{"compound": "zinc-blende InP", "space_group": "F-43m", "system": "Pd substituting for In, 1 in 16", "method": "DFT (PBEsol)", "remark": "doubtful: the moment doesn't fit the electron count, so bands are partly filled on this k-mesh", "total magnetic moment per cell [μB]": 1.666, "highest spin moment of any atom [μB]": 0.427}
{"compound": "orthorhombic Mo₂TiWS₈", "space_group": "Pmm2, orthorhombic", "system": "Re atom occupying a Mo lattice site (site 2 of 2), 1 of 4 replaced", "method": "r2SCAN+D3(BJ)", "cell parameter a [Å]": 3.185, "unit-cell edge length b [Å]": 12.19, "lattice constant c [Å]": 5.564, "mean dopant-site bond length (CN = 6) [Å]": 2.375, "ΔV/V (per-atom volumes) [%]": -0.424}
{"compound": "orthorhombic aluminum sulfide (Al₂S₃)", "space_group": "Cmc2₁, orthorhombic", "method": "optB88-vdW", "average volume per atom [Å³/atom]": 19.8}
{"compound": "monoclinic Nb₁₁Hf", "space_group": "C2/m, monoclinic", "system": "neutral antisite Hf on the Nb sublattice (site 2 of 5), Nb-rich limit, 36-atom supercell", "method": "hybrid DFT (HSE06)", "remark": "doubtful: it includes the strain energy of another functional's geometry", "formation enthalpy [eV]": -0.22}